TiWMn (I4mm) was studied in LDA, where its D(E) averaged from about 0.2 eV below to about 0.2 eV above EF equals 0.450 states/eV per atom and its average Fermi velocity equals 5.235 10⁵ m/s.
KRhS2 (R3m, no. 160) was studied in BEEF-vdW (remark: without LO-TO splitting), where its highest-frequency Γ mode without LO–TO splitting equals 306 cm⁻¹.
PO2 (Im-3, no. 204) was studied in r2SCAN+D4, where its strong-absorption onset (α = 10 μm⁻¹) equals 4.568 eV, its 589 nm reflectivity equals 9.883 %, its real refractive index (589 nm) equals 1.917, its absorption index k at 589 nm equals 0.000, its real refractive index (193 nm) equals 1.429 and its absorption index k at 193 nm equals 0.595.
ordered Cs0.5Rb0.5PbBr3 (P4/mmm, no. 123) (+1.2% shear strain between [110] and [001]) was studied in PBEsol, where its strain energy per atom equals 0.065 meV per atom and its shear component of the stress tensor equals 0.043 GPa.
HfRhP (Pnma, no. 62) was studied in PET-OMat-S (machine-learned potential), where its lowest optical-branch frequency at the BZ center (negative for an imaginary mode) equals 105.0 cm⁻¹.
Within optB88-vdW, ordered Hg0.2Cd0.8S (I-4, no. 82) is found to have an electron band mass of 0.09 m_e.
Within PBEsol, Fe3Ir4Si (I4/mmm, no. 139) (remark: not the ground state) is found to have a cell volume per atom of 12.8 Å³ per atom.
Within r2SCAN, TaFeB2 (Pnma, no. 62) is found to have a D(E) averaged from about 0.4 eV below to about 0.4 eV above EF of 0.513 states/eV per atom.
Within SevenNet-l3i5 (machine-learned potential), AuLi4 (I4/m, no. 87) is found to have a lowest optical-branch frequency at the BZ center (negative for an imaginary mode) of 156.6 cm⁻¹.
Within MACE-MPA-0 (machine-learned potential), ordered In0.75Ga0.25P0.5Sb0.5 (Pm, no. 6) is found to have a Debye temperature (elastic) of 212.1 K.
CaCo2O3 (Cmmm) was studied in PBEsol (remark: doubtful), where its cell volume per atom equals 11.2 Å³ per atom.
rutile VO2 (P42/mnm) was studied in MS-PBEl, where its D(E) averaged from about 0.2 eV below to about 0.2 eV above EF equals 0.423 states/eV per atom, its spin polarization around the Fermi energy equals 100 % and its largest on-site spin moment equals 1.129 Bohr magnetons.
Mg2AgF5 (Cmcm) (-1% biaxial strain in the (001) plane) was studied in HISS+SOC, where its cell volume per atom equals 12.4 Å³ per atom.
SnO2 (Fd-3m, no. 227) (-3.6% uniaxial strain along [110]) was studied in BLYP, where its strain energy per atom equals 8.533 meV per atom and its σ (uniaxial, tension positive) equals -4.732 GPa.
Within r2SCAN, InSnCu2 (P-6m2, no. 187) is found to have a cell volume per atom of 18.5 Å³ per atom.
Rb2KCu3Sb2 (R-3m, no. 166) was studied in HSE12, where its computed band-gap energy equals 2.08 eV.